DFT results

an O dangling bond (backed by two Al) near the interface of amorphous Al2O3 on monolayer MoS2, 1.3 Å into the amorphous Al2O3 from interface 1 by r2SCAN+rVV10 (remark: one site in one model; a metastable level in HSE06; the defect moves or rebonds away from this site; the same calculation in HSE06 missed its lab check) → (0/-1) charge transition level above the VBM of monolayer MoS2 0.14 eV
O at an interstitial site near the interface between the MoS2 monolayer and its amorphous SiO2 overlayer, 0.1 Å into the monolayer MoS2 from interface 1, bonded to 1 S at charge 0, bonded to 1 S at charge -2 by HSE06+D3(BJ) (remark: one site in one model; one charge is only metastable; a charge may be bound only by the small cell; this method missed its lab check) → (0/-1) charge transition level above the VBM of monolayer MoS2 2.22 eV, (0/-1) charge transition level relative to the monolayer MoS2 CBM, measured downward -0.10 eV, 0/-1 CTL referenced to the VBM of amorphous SiO2 4.92 eV, conduction band minimum of amorphous SiO2 minus the (0/-1) charge transition level 2.55 eV
a Mo vacancy near the interface of amorphous HfO2 on monolayer MoS2, 3.0 Å into the monolayer MoS2 from interface 1, at a site bonded to 6 S by HSE06+D3(BJ) (remark: one site in one model; a metastable level; includes a wider rearrangement of the stack; the carrier is trapped on other atoms nearby; not converged with the cell's size; this method missed its lab check) → (0/-1) charge transition level above the VBM of monolayer MoS2 1.60 eV, (0/-1) charge transition level relative to the monolayer MoS2 CBM, measured downward 0.52 eV, 0/-1 CTL referenced to the VBM of amorphous HfO2 2.42 eV, conduction band minimum of amorphous HfO2 minus the (0/-1) charge transition level 3.14 eV